Q: What does r²SCAN+rVV10 with HSE06 band edges give for a missing As atom (VAs) in As₂Se₂S (C2/m) (Wyckoff 4i, x = 0.11, y = 0, z = 0.42, growth conditions giving the defect its lowest formation energy) (remark: further charges may be stable)?
A: The formation energy with Fermi level at valence band top (charge +1) is 0.19 eV, the formation energy with Fermi level at valence band top (charge 0) is 0.98 eV, the formation energy with Fermi level at valence band top (charge -1) is 1.14 eV and the formation energy with Fermi level at valence band top (charge -3) is 1.91 eV.

Task: estimate the r2SCAN result for the Pr(SO₄)Cl(010) surface (P2₁/c) (Pr termination above O, from the bulk band edges) (remark: 4f levels left out).
Answer: electron affinity 1.37 eV

Task: estimate the r²SCAN+rVV10 result for ThHTeBr (R3m).
Answer: nearest neighbours (Th–H) 2.38 Å, nearest neighbours (H–Br) 3.03 Å and nearest neighbours (Th–Te) 3.11 Å

Task: estimate the HSE06 result for a (100) slab of baryte (BaSO₄) (O (out of 3 O) termination above S, 2 O (out of 3 O), BaO, BaO and 3 O, from the bulk band edges).
Answer: ionization energy 9.56 eV